Computed values

According to MACE-MPA-0 (machine-learned potential), W2RhAl in I4/mmm has an average volume per atom of 14.8 Å^3/atom.
According to EV93, PbSnK2F6 in #6 (remark: doubtful) has an effective mass of electrons of 0.91 m0.
According to N12, Sn8Mg in #139 has a N(E) within ~0.2 eV of E_F of 0.517 states/eV per atom.
According to LDA, Al5In2P3As4 in #160 has a calculated lowest direct band-gap energy E_dir of 0.958 eV.
At the PET-OMat-S (machine-learned potential) level, In2CoSc3 in #123 (+2.4% biaxial strain in the (110) plane, other dimensions held) (remark: without LO-TO splitting) shows a highest Γ-point phonon frequency of 256 cm-1.
According to GFN1-xTB (tight binding), SiGe in P-6m2 (+1% biaxial strain in the (0001) plane) has a calculated electronic band gap of 0.25 eV. Measurements on Si0.5Ge0.5 (alloy, amorphous) find an optical gap of 1.45 eV (film, hydrogenated a-Si,Ge:H, about 50 at.% Ge, glow discharge, Tauc plot).
At the DD-RSH-CAM+SOC level, Ga4NAs2P in #121 shows a calculated electronic band gap of 0.82 eV.
According to r²SCAN+rVV10, pyrite-type CoPS has a ΔH_f of -0.68 eV per atom.
At the HSE level, GaNb2Ti in #123 shows a calculated electronic band gap of 0.00 eV.
At the HSE level, Sn3CuAu4 in #25 shows a lowest q = 0 optical phonon frequency ν_opt (minus sign if imaginary) of 22.59 cm-1.
According to r²SCAN, V in #229 (-0.75% uniaxial strain along [111]) has a unit-cell parameter a of 2.981 Å, a crystal density of 6.387 g cm⁻³, a mean nearest-neighbour (NN) spacing of 2.563 Å, a distance from vanadium to the closest atom in its first coordination shell of 2.563 Å, a maximum distance from V to its first-shell neighbors of 2.588 Å and an average transverse strain of 0.349 %. Experimentally, unstrained V (bc cubic, Im-3m) has a density of 6 g/cm³ (293 K). Experimentally, unstrained V (bcc, Im-3m) has a = 3.03 Å.
At the r²SCAN level, Ti2AlRh in P4/mmm shows a crystal density of 6.204 g cm⁻³, a mean nearest-neighbour (NN) spacing of 2.705 Å, a unit-cell parameter a of 3.826 Å, a unit-cell edge length c of 4.126 Å and an average distance from the Rh site to its 12 nearest neighbors of 2.777 Å.
According to r²SCAN+rVV10, SbAsTeSe2 in #8 has a ΔH_f of -0.14 eV per atom.
At the GGA-PBEsol level, CdSrBaSb2 in #8 shows an average volume per atom of 34.7 Å^3/atom.
At the r²SCAN level, Ag3PO4 in #161 shows a ΔH_f of -1.22 eV per atom. Measurements on Ag3PO4 (P-43n) find a formation enthalpy of -988.31 kJ/mol, or -1.2804 eV/atom.
At the GGA-PBEsol level, V2SiO5 in #141 (-1.5% uniaxial strain along [001]) shows a magnetization M of 0.43 Bohr magnetons per atom.
According to r²SCAN, V4NbSc in #216 (remark: without LO-TO splitting) has a highest Γ-point phonon frequency of 246 cm-1.
According to PET-OMat-S (machine-learned potential), Al6Rh4ReMn in #139 has a Voigt–Reuss–Hill shear modulus of 93.89 GPa, a Young's modulus (Voigt–Reuss–Hill average) of 240.1 GPa, a Γ-point frequency of the computational cell's topmost phonon branch of 377.7 cm-1, a mixing enthalpy with respect to P4/mmm MnRh2Al3 and P4/mmm ReRh2Al3 of -20.28 meV/atom, a Hill-averaged Poisson ratio of 0.278 and a longitudinal acoustic velocity (polycrystalline average) of 6.088 km/s.
At the r²SCAN+D3(BJ) level, YHTeSe in #6 (remark: without LO-TO splitting) shows a highest Γ-point phonon frequency of 2371 cm-1.
According to rVV10, PtSnZr2Se8 in #156 (+3% biaxial strain in the (0001) plane, other dimensions held) has a lowest q = 0 optical phonon frequency ν_opt (minus sign if imaginary) of 13.67 cm-1.
At the LDA level, LuAl2Si2 in P-3m1 (+1.6% biaxial strain in the (0001) plane, other dimensions held) shows a N(E) within ~0.2 eV of E_F of 0.300 states/eV per atom.
At the GGA-PBEsol level, CuZnCsSe2 in #67 shows an average volume per atom of 26.4 Å^3/atom.
According to GGA-PBEsol, ScInSe3 in P21/m has an incompressibility of 30 GPa.
According to PET-OMat-S (machine-learned potential), NiSi in #59 (+3.38% shear strain between [001] and [010]) has a lowest q = 0 optical phonon frequency ν_opt (minus sign if imaginary) of 182.8 cm-1.